Computed values

HgTe3 (#229) / r²SCAN+rVV10 / ωp (E ∥ a): 7.32 eV / intraband plasma frequency for b-axis polarisation: 7.32 eV / Drude plasma frequency for E ∥ c: 7.32 eV / plasma frequency maximized over polarization directions: 7.32 eV
Zn2SnN3 (#36) / r²SCAN+rVV10 / ωp (E ∥ a): 2.17 eV / intraband plasma frequency for b-axis polarisation: 2.76 eV / Drude plasma frequency for E ∥ c: 3.33 eV / plasma frequency maximized over polarization directions: 3.33 eV
Tl2SnSb3O12 (#149) / r²SCAN+rVV10 / ωp (E ∥ a): 2.60 eV / intraband plasma frequency for b-axis polarisation: 2.60 eV / Drude plasma frequency for E ∥ c: 2.40 eV / plasma frequency maximized over polarization directions: 2.60 eV
Y3Te2Se2 (#65) / r²SCAN+rVV10 / ωp (E ∥ a): 2.96 eV / intraband plasma frequency for b-axis polarisation: 3.42 eV / Drude plasma frequency for E ∥ c: 3.56 eV / plasma frequency maximized over polarization directions: 3.56 eV
Sc4Pd (I4/mmm) / r²SCAN+rVV10 / ωp (E ∥ a): 3.08 eV / intraband plasma frequency for b-axis polarisation: 3.08 eV / Drude plasma frequency for E ∥ c: 1.15 eV / plasma frequency maximized over polarization directions: 3.08 eV
BiGeTe2 (#166) / r²SCAN+rVV10 / ωp (E ∥ a): 6.57 eV / intraband plasma frequency for b-axis polarisation: 6.57 eV / Drude plasma frequency for E ∥ c: 9.35 eV / plasma frequency maximized over polarization directions: 9.35 eV
Bi3Te (#164) / r²SCAN+rVV10 / ωp (E ∥ a): 3.71 eV / intraband plasma frequency for b-axis polarisation: 3.71 eV / Drude plasma frequency for E ∥ c: 3.57 eV / plasma frequency maximized over polarization directions: 3.71 eV
Rb3BaBi4O12 (P4/mmm) / r²SCAN+rVV10 / ωp (E ∥ a): 3.00 eV / intraband plasma frequency for b-axis polarisation: 3.00 eV / Drude plasma frequency for E ∥ c: 2.56 eV / plasma frequency maximized over polarization directions: 3.00 eV
Cu3Se4 (#164) / r²SCAN+rVV10 / ωp (E ∥ a): 3.44 eV / intraband plasma frequency for b-axis polarisation: 3.44 eV / Drude plasma frequency for E ∥ c: 3.68 eV / plasma frequency maximized over polarization directions: 3.68 eV
CuSb2 (#225) / r²SCAN+rVV10 / ωp (E ∥ a): 9.63 eV / intraband plasma frequency for b-axis polarisation: 9.63 eV / Drude plasma frequency for E ∥ c: 9.63 eV / plasma frequency maximized over polarization directions: 9.63 eV
TiTeSe (#156) / r²SCAN+rVV10 / ωp (E ∥ a): 2.62 eV / intraband plasma frequency for b-axis polarisation: 2.62 eV / Drude plasma frequency for E ∥ c: 0.70 eV / plasma frequency maximized over polarization directions: 2.62 eV
Li5Te4I (#139) / r²SCAN+rVV10 / ωp (E ∥ a): 4.26 eV / intraband plasma frequency for b-axis polarisation: 4.26 eV / Drude plasma frequency for E ∥ c: 1.18 eV / plasma frequency maximized over polarization directions: 4.26 eV